## gas-phase reaction EtCpH → cyclo[C(CHCH3)CHCHCHCH] + H2, EtCpH: 1-ethylcyclopentadiene
optB88-vdW//PBE0-D3(BJ) results
remark: the same calculation in ωB97M-V missed its lab check on main-group barriers
transition-state enthalpy relative to reactants at 298 K, one step: 347.7 kJ/mol

## the gas-phase abstraction Ru(dmpd)2 + CH3 → Ru(CH3C(CH2)CHC(CH2)CH2)(dmpd) + CH4, dmpd: 2,4-dimethylpentadienyl
r²SCAN-D4//ωB97X-D3(BJ) results
remark: the same calculation in ωB97M-V missed its lab check on activation energies
activation enthalpy ΔH‡ at 298 K for the doublet pathway from isolated reactants: 23.4 kJ/mol

## gas-phase reaction GaH2I → GaH + HI
CCSD(T)//PBE0-D3(BJ) results
remark: not checked against measurements
HTS − H_reactants at 298 K, single step: 192.4 kJ/mol

## homogeneous gas reaction Al(CH₃)₃ + H → Al(CH₂)(CH₃)₂ + H₂ (abstraction by H)
PW6B95-D3(BJ)//ωB97X-D3(BJ) results
remark: the same calculation in ωB97M-V missed its lab check on activation energies
activation enthalpy ΔH‡ at 298 K for the doublet pathway from isolated reactants: 19.5 kJ/mol

## gas-phase reaction Nb(NEtMe)5 + H2O → Nb(NEtMe)4(OH) + HNEtMe
ωB97M(2)//PBE0-D3(BJ) results
remark: not checked against measurements; the reactants first form a complex; the barrier from the reactants' complex may be much higher
ΔH‡ (298 K), one step, relative to separated reactants: -4.2 kJ/mol

## gas-phase protolysis Ir(MeCp)(chd) + HI → Ir(chd)I + MeCpH, MeCpH: 1-methylcyclopentadiene, chd: 1,3-cyclohexadiene
ωB97M-V//ωB97X-D3(BJ) results
remark: this method missed its lab check on activation energies; the saddle lies below the separated products
enthalpic barrier at 298 K from infinitely separated reactants along the singlet reaction path: 83.3 kJ/mol

## addition WOCl₄(g) + H₂(g) → WH(OH)Cl₄(g)
r²SCAN-D4//ωB97X-D3(BJ) results
remark: not checked against measurements
enthalpic barrier at 298 K from infinitely separated reactants along the singlet reaction path: 183.4 kJ/mol

## gas-phase reaction Ga(NEtMe) → GaH + MeN=CHMe
PBE0-D3(BJ) results
remark: not checked against measurements; the saddle lies below the separated products
HTS − H_reactants at 298 K, single step: 132.0 kJ/mol
entropy of activation at 298 K and 1 bar (one step): 6 J/(mol K)